Within ωB97M-V//ωB97X-D3(BJ), the gas-phase dissociation InMeF⁺ → InMe + F⁺ (remark: not checked against measurements) is found to have a dissociation energy at 0 K of 13.92 eV.
anion dissociation (IrCl(CO)3⁻ → Ir(CO)3 + Cl⁻, gas phase) was studied in ωB97M-V//ωB97X-D3(BJ) (remark: not checked against measurements), where its dissociation energy at 0 K equals 1.96 eV.
the gas-phase dissociation CHI⁺ → CI⁺ + H was studied in ωB97M-V//ωB97X-D3(BJ) (remark: not checked against measurements), where its dissociation energy at 0 K equals 3.43 eV.
the gas-phase dissociation Htriaz⁻ → triaz + H⁻ (parent molecule: 1,3-diisopropyltriazene, triaz: the neutral radical of the 1,3-diisopropyltriazenido ligand) was studied in ωB97M-V//ωB97X-D3(BJ) (remark: not checked against measurements; more diffuse functions might bind the anion more; the ion is at best metastable), where its dissociation energy at 0 K equals 2.52 eV.
Within ωB97M-V//ωB97X-D3(BJ), the gas-phase dissociation ZnMe(OMe)⁻ → ZnMe + OCH3⁻ (remark: not checked against measurements; the ion is at best metastable) is found to have a dissociation energy at 0 K of 2.04 eV.
Within ωB97M-V//ωB97X-D3(BJ), the gas-phase dissociation CuCp(PMe3)⁺ → Cu(PMe3) + Cp⁺ (remark: not checked against measurements) is found to have a dissociation energy at 0 K of 5.22 eV.
the gas-phase dissociation SeHEt⁺ → SeEt + H⁺ was studied in ωB97M-V//ωB97X-D3(BJ) (remark: not checked against measurements), where its dissociation energy at 0 K equals 7.87 eV.
Within ωB97M-V//ωB97X-D3(BJ), the SiFClBr⁻ + Cl dissociation channel of isolated SiFCl2Br⁻ (remark: not checked against measurements) is found to have a dissociation energy at 0 K of 2.59 eV.